Simulation summary

K2LiAgF6 (Fm-3m)
functional: r2SCAN meta-GGA
electrons per atom (filled shells, K 3p): 6.0
band centre from the valence band top (filled shells, K 3p): -10.53 eV
electrons per atom (filled shells, Ag 4d): 8.9
band centre from the valence band top (filled shells, Ag 4d): -3.79 eV
electrons per atom (filled shells, F 2p): 5.7
band centre from the valence band top (filled shells, F 2p): -2.37 eV

monoclinic C2H12BI3N2 (P21/m)
functional: r²SCAN+rVV10
electron mass (along c): 0.069 m_e
electron mass (along b): 10 m_e

LiLa4PdO8 (Cmmm)
functional: r2SCAN meta-GGA
energy above hull: 13 meV/atom
cohesive energy: 6.14 eV/atom
density: 6.48 g/cm³

NiCu3 (Cmmm)
functional: r2SCAN meta-GGA
field gradient Vzz (Ni): -3.94 ×10²¹ V/m²
field gradient's asymmetry (Ni): 0.27
quadrupole coupling size (Ni): 15.4 MHz
highest NQR line (Ni): 7.82 MHz

triclinic C15H14CoN2O4 (P-1)
functional: r²SCAN+rVV10
formation energy: -0.27 eV/atom

tetragonal GaNiZn (P42/mmc)
functional: r2SCAN meta-GGA
shear modulus: 57.1 GPa
Young's modulus: 148 GPa
Poisson ratio: 0.29
density: 7.28 g/cm³
hydrostatic bulk modulus: 117 GPa
universal anisotropy index: 1.1

Sc2Mg2AuCd3 (P-4m2)
functional: r2SCAN meta-GGA
plasma frequency: 4.72 eV
rms Fermi velocity: 7.13 ×10⁵ m/s
resistivity times mean free path: 16.8 ×10⁻¹⁶ Ω m²
lowest plasma frequency: 4.39 eV
highest plasma frequency: 4.87 eV
resistivity times mean free path along best axis: 15.4 ×10⁻¹⁶ Ω m²

triclinic GaPd4Sn2 (P1)
functional: r2SCAN meta-GGA
mean Bader charge (Pd): -0.44 e
mean Bader charge (Ga): 0.55 e
mean Bader charge (Sn): 0.61 e